{"formula": "LiLa2AuO2Se2", "sg": "P-4m2, no. 115", "case": "+1.6% biaxial strain in the (001) plane", "xc": "revPBE0", "computed minimum vertical band gap [eV]": 2.857}
{"formula": "CdZnSeTe", "sg": "I212121", "case": "at 8 GPa", "xc": "Stillinger-Weber (force field)", "remark": "without LO-TO splitting", "maximum zone-center phonon frequency (no LO-TO splitting) [cm-1]": 330}
{"formula": "ordered Sr1.5Ca0.5Ga", "sg": "P4/mmm, no. 123", "xc": "GGA-PBEsol", "cell volume per atom [Å³ per atom]": 33.7}
{"formula": "InNbO3", "sg": "R3m, no. 160", "xc": "r²SCAN", "computed band gap [eV]": 0.76}
{"formula": "TaWNb", "sg": "Amm2, no. 38", "xc": "GGA-PBEsol", "K_0 [GPa]": 232}
{"formula": "ScAgZnAl", "sg": "F-43m, no. 216", "xc": "HSE", "computed band gap [eV]": 0.00}
{"formula": "inverse Heusler Mn2RuSn", "xc": "optPBE-vdW", "E_f [eV per atom]": 0.13}
{"formula": "Cs2TiBr5I", "sg": "I4mm, no. 107", "case": "+1% biaxial strain in the (110) plane, other dimensions held", "xc": "HSE", "computed minimum vertical band gap [eV]": 2.417}
{"formula": "LaNi3Zn2", "sg": "P6/mmm, no. 191", "xc": "vdW-DF-cx", "electronic DOS in a window of about ±0.2 eV centered on the Fermi energy [states/eV per atom]": 0.497}
{"formula": "MgGeN2 (magnesium germanium nitride)", "sg": "P63/mmc, no. 194", "xc": "HSE", "remark": "without LO-TO splitting", "maximum zone-center phonon frequency (no LO-TO splitting) [cm-1]": 1055}
{"formula": "Y3CuSnS7", "sg": "P63", "xc": "r²SCAN", "remark": "without LO-TO splitting", "maximum zone-center phonon frequency (no LO-TO splitting) [cm-1]": 388}
{"formula": "KCd2InSe4", "sg": "I-42m, no. 121", "xc": "r²SCAN", "cell volume per atom [Å³ per atom]": 30.8}